DFT results

Calculations on a complex of In on the Ga site and Mn on the Ga site (InGa–MnGa) in GaN (charge 0, spin 2, about Cs symmetry, nucleus: Mn with 4 N at 1.92 to 2.03 Å, part of the defect and with the most spin) with HSE06 (remark: transition-metal guests' couplings missed their lab check; the orbital term is left out, and may be large) yield a manganese-55 hyperfine tensor eigenvalue closest to zero of -55.0 MHz, a principal value of A(⁵⁵Mn) with the second-largest magnitude of -108 MHz, a ⁵⁵Mn principal hyperfine coupling constant (largest in magnitude) of -129 MHz and a ⁵⁵Mn A_iso (core-polarisation contribution) of -234 MHz.
Calculations on Mn on Hf's site in HfZrO4 in Pc (polar orthorhombic phase, Hf and Zr in alternate (001) planes, charge 0, spin 3/2, about C1 symmetry, nucleus: Mn with 6 O at 1.85 to 2.06 Å, part of the defect and with the most spin) with HSE06 (remark: transition-metal guests' couplings missed their lab check; the orbital term is left out, and may be large) yield a manganese-55 hyperfine tensor eigenvalue closest to zero of -111 MHz, a principal value of A(⁵⁵Mn) with the second-largest magnitude of -125 MHz, a ⁵⁵Mn principal hyperfine coupling constant (largest in magnitude) of -135 MHz and a ⁵⁵Mn A_iso (core-polarisation contribution) of -265 MHz.